Simulation summary

revPBE+D3(BJ) run on monoclinic BiSb₃Se₂Te₄ [No. 8], two-dimensional structure, thickness of 2 layers finished: ionization energy = 4.8 eV
optB88-vdW run on trigonal lutetium trifluoride(0001) slab [No. 165], 3.4 Å thick layer finished: ionization energy = 8.9 eV
HSE06@PBE run on NaInSe2 [R-3m] finished: calculated energy band gap = 1.8 eV
DFT (PBEsol) run on Li2TaNbO6 [I4mm] (remark: doubtful) finished: conduction-band effective mass = 0.47 mₑ
DFT (PBEsol) run on B2 PdAl [Pm-3m], (110) surface, 12.9 Å film finished: surface energy per unit area = 1.4 J/m^2
HSE06@PBE run on InAlCTe [R3m] finished: calculated minimum direct band gap = 1.117 eV
rigid-ion Morse (force field) run on antiferrodistortive STO(100) slab, 11.0 Å thick layer (remark: doubtful) finished: surface energy per unit area = 1.7 J/m^2
DFT (PBEsol) run on monoclinic sodium antimonite(001) slab [No. 15], 4.4 Å thick layer finished: conduction band minimum below the vacuum level = 2.5 eV
DFT (PBE) run on TaW [Pm-3m], (110) surface, 11.5 Å film finished: avg. NN distance rNN = 2.768 Å, z_max − z_min of the slab's atomic positions = 9.091 Å, shortest interatomic distance = 2.753 Å
DFT (PBE) run on tetragonal Hf₂Au₃In₃ [No. 115] finished: cell volume per atom = 20 Å3/atom
DFT (PBEsol) run on tetragonal sodium carbide(110) slab [No. 142], 9.5 Å thick layer finished: calculated energy band gap = 3.3 eV
DFT (PBEsol) run on rhombohedral scandia(0001) slab [No. 167], 9.4 Å thick layer finished: avg. NN distance rNN = 2.017 Å, z_max − z_min of the slab's atomic positions = 7.020 Å, shortest interatomic distance = 1.940 Å
PBE+D3(BJ) run on trigonal In₂GaSb₃ [No. 156] (remark: doubtful) finished: mean density of states in a window of roughly ±0.4 eV centred on EF = 0.050 states/eV per atom
rigid-ion Morse (force field) run on orthorhombic lithium metagermanate(100) slab [No. 36], 4.8 Å thick layer finished: surface energy per unit area = 0.7 J/m^2
r2SCAN meta-GGA run on monoclinic ZrTi₂SnTe₈ [No. 10], two-dimensional structure, thickness of 3 layers finished: calculated energy band gap = 0.0 eV
DFT (PBEsol) run on cubic Ti₄CN₃ [No. 221] finished: cell length a = 4.227 Å
PBEsol+D3(BJ) run on Sb2STe2 [R3m] (remark: doubtful) finished: conduction-band effective mass = 0.10 mₑ
DFT (PBE) run on GdVO4 [I41/amd] finished: maximum local spin moment = 6.829 μ_B
DFT (PBE) run on orthorhombic MgZn₂O₃ [No. 36], nitrogen substituting for oxygen (NO) (site 2 of 3), x_N = 8.33% finished: net magnetic moment of the simulation cell (spin only) = 1 μ_B, maximum local spin moment = 0.440 μ_B
DFT (PBE) run on epsilon-tantalum mononitride(101̄0) slab [No. 189], 12.0 Å thick layer finished: work function Φ = 4.0 eV [measured: TaN (phase not stated): work function 4.3 eV (film, approximate, gate metal)]
HSE06 hybrid DFT run on monoclinic ordered Hf₀.₅Zr₀.₅O₂(010) slab [No. 11], 7.1 Å thick layer finished: calculated energy band gap = 5.2 eV
DFT (PBE) run on trigonal LiIn₂(0001) slab [No. 164], 14.4 Å thick layer (remark: doubtful: the k-mesh, or the interpolation on it, may be too coarse) finished: work function Φ = 4.2 eV
DFT (PBE) run on hexagonal In₂Bi [No. 187], neutral vacancy on the indium sublattice (VIn) (11-fold site), 27-atom supercell finished: mean density of states in a window of roughly ±0.4 eV centred on EF = 0.469 states/eV per atom
DFT (PBEsol) run on tetragonal Mg₃H₂Cl₄(100) slab [No. 139], 10.9 Å thick layer finished: surface energy per unit area = 0.2 J/m^2
WC run on hcp rhodium metal(0001) slab, 6.5 Å thick layer finished: mean density of states in a window of roughly ±0.2 eV centred on EF = 2.070 states/eV per atom
PBE+D3(BJ) run on rhombohedral MoSTe [No. 160] finished: cell length a = 3.324 Å, c-axis length = 18.94 Å, density = 7.027 g/cm^3, avg. NN distance rNN = 2.515 Å, average spacing between adjacent layers = 6.313 Å
PBE+D3(BJ) run on trigonal WMoSe₂Te₂ [No. 156], niobium substituting for tungsten (NbW), site fraction 1/4 finished: cell length a = 3.409 Å, c-axis length = 13.01 Å, mean distance between the dopant and its 6 nearest neighbours = 2.656 Å, per-atom volume change ΔV/V0 = 0.295 %
DFT (PBE) run on rhombohedral ordered Mg₀.₅Zn₀.₅O [No. 166], copper substituting for zinc (CuZn), +1% biaxial strain in the (0001) plane (cubic {111}), 1 in 7 substituted finished: cell length a = 3.072 Å, c-axis length = 14.70 Å, mean distance between the dopant and its 6 nearest neighbours = 2.181 Å, per-atom volume change ΔV/V0 = -0.187 %
rev-vdW-DF2 run on monoclinic SnPtS₄ [No. 10] finished: formation energy from the elements = -0.5 eV atom⁻¹
HSE06 hybrid DFT run on SnO2 [P63/mmc] finished: calculated energy band gap = 3.4 eV [measured: SnO2 (tetragonal): band gap 3.6 eV (bulk value)]
DFT (PBEsol) run on stannite CuZn₂InSe₄, neutral vacancy on the zinc sublattice (VZn), 32-atom supercell, referenced to the pure elements finished: defect formation enthalpy ΔHf = 2.2 eV
PET-OMAD-S (machine-learned potential) run on hexagonal MoSiC₂ [No. 186] finished: compression modulus = 211 GPa